First-principles data

optB88-vdW//rev-vdW-DF2 gives F-precovered Ir(211) (12.8 F per nm²) with adsorbed BH₃ (1.09 nm² surface supercell) (remark: the same calculation in rev-vdW-DF2 missed its lab check on clean surfaces; the layer rearranges into a higher form than its reference, and a lower one may exist; an adsorbed state may be short-lived) a change in adsorption energy from the clean surface (positive if weaker) of 0.49 eV.

r2SCAN+rVV10 gives the reaction Sn (adatom) + Si (top layer) → Sn (top layer) + Si (adatom) (an adatom's exchange into the top layer) on clean Si0.75Ge0.25(001)-2×1, strained to the lattice of Si (−1.0%) (2.36 nm² cell) (remark: not checked against measurements; a spin crossing wasn't calculated; its electronic state is in doubt; one random arrangement of the alloy) an activation barrier of 1.51 eV and a reverse barrier of 1.29 eV.

harmonic transition-state theory on r2SCAN+rVV10//rev-vdW-DF2 predicts that the reaction Cu(hfac)(cod)* → Cu(cyclo[CH2CH2CHCHCH2CHCHCH])(hfac)* + H* on Al-terminated θ-CuAl2(001) precovered with 1.6 hfac per nm² (1.83 nm² cell, cod: 1,5-cyclooctadiene, hfac: hexafluoroacetylacetonate) (remark: the same calculation in rev-vdW-DF2 missed its lab check on clean surfaces' barriers; the surface itself rearranges; the layer rearranges into a higher form than its reference, and a lower one may exist; an adsorbed state may be short-lived; it may split as it lands; the barrier may be far too high, as the path may not begin at the reactant's lowest pose; the barrier may be too low, as DFT didn't follow the whole path; may be too fast, as any rise to the separated fragments isn't counted) has a log10 of the forward rate constant in s⁻¹ (200 °C) of -7.4, a log10 of the forward rate constant in s⁻¹ (300 °C) of -3.7 and a log10 of the forward rate constant in s⁻¹ (400 °C) of -1.1.

DFT (r2SCAN) predicts that nickel monoaluminide (Pm-3m) (fully relaxed (110)[1-10] shear deformation) has a strain normal to the plane (at 42% shear strain) of 5.8 % and a strain normal to the plane (at 45.5% shear strain) of 7.1 %.

optB88-vdW on rev-vdW-DF2 geometries predicts that an ordered monolayer of the phosphonic acid C10H6F17O3P (R-PO(OH)2 → RPO3H* + ½ H2, R = 1H,1H,2H,2H-perfluorodecyl) on adsorbate-free RuAl(110) (1-molecule cell, 2.66 molecules/nm²) (remark: not checked against measurements; r2SCAN+rVV10's magnetism here may be an artefact) has a reaction energy per molecule (from the uncoated surface and the gas, negative if favourable) of -3.02 eV.

ωB97M-V/SMD//B3LYP-D4 gives the first intermediate along the pathway for aqueous Al–P cleavage by HCl in AlP modeled as the AlCl₂(H₂O)-PH₂ cluster (3 further explicit waters, etchant at 1 mol/L, its parts already together, a path on which the metal first binds the new group; at this point: with the bond whole and no new group other than water on the metal) a Al-P Wiberg bond order (bond to the leaving group) of 0.48, an intrinsic atomic orbital charge on the central Al of 1.09 e and an intrinsic atomic orbital charge on the leaving P of 0.24 e.

DFT (r2SCAN) predicts that ordered Ni-for-Ru substitution (1 per 16 Ru sites) in ruthenium (P6₃/mmc) (P-6m2 Ru₁₅Ni cell, zero net charge, [0001] tensile loading, transverse and shear stresses relaxed) (remark: run without spin, though a magnetic state lies lower at the highest stress) has a volume change (at 1% tensile strain) of 0.5 %, a volume change (at 2.5% tensile strain) of 1.4 %, a volume change (at 5% tensile strain) of 2.9 %, a volume change (at 7.5% tensile strain) of 4.5 %, a volume change (at 8.8% tensile strain) of 5.2 % and a volume change (at 10% tensile strain) of 5.9 %.

hybrid DFT (HSE06) predicts that the Sr_Hf–Ta_Hf pair in ferroelectric orthorhombic hafnium oxide (charge -2, spin 1/2, about C1 symmetry, nucleus: Sr with 8 O at 2.27 to 3.05 Å, part of the defect, 3.7 Å from the atom with the most spin) (remark: the electron may be partly the host's own; the isotropic part lacks core polarization) has an isotropic ⁸⁷Sr hyperfine coupling a of -0.09 MHz and an axial ⁸⁷Sr hyperfine coupling b (A∥ = a + 2b) of -0.09 MHz.

ωB97X-V gives the product complex of the gas-phase protolysis Co(CH2CHCH2)(CO)3 + CH3CH(CH3)OH → Co(CH3CH(CH3)O)(CO)3 + CH3CHCH2 (singlet) a H-C distance (bond that the reaction forms) of 1.10 Å and a H-C Mayer bond order (bond that the reaction forms) of 0.95.

RPBE on r2SCAN geometries gives Hf_Ni in nickel disilicide (Fm-3m) (remark: not checked against measurements) a solution energy (against bulk Hf and bulk Ni) of 2.98 eV.

DD-PBE0 on r2SCAN geometries predicts that molybdenum interstitial in amorphous TiSi₂O₆ (EF = E_CBM − Eg/2) (remark: not checked against measurements; a learned potential made the glass; a higher charge may be more stable) has a most stable charge state of 3 e.

binary-encounter-Bethe (BEB) theory on G0W0 levels//ωB97X-D3(BJ) gives gaseous BMe(NMe2) (name: (dimethylamido)(methyl)boron) (remark: not checked against measurements) an electron-impact ionization rate coefficient (Maxwellian electrons, kT = 2 eV) of 6.2e-16 m³/s, an electron-impact ionization rate coefficient (Maxwellian electrons, kT = 3 eV) of 3.7e-15 m³/s, an electron-impact ionization rate coefficient (Maxwellian electrons, kT = 5 eV) of 2e-14 m³/s and an electron-impact ionization rate coefficient (Maxwellian electrons, kT = 10 eV) of 9.9e-14 m³/s.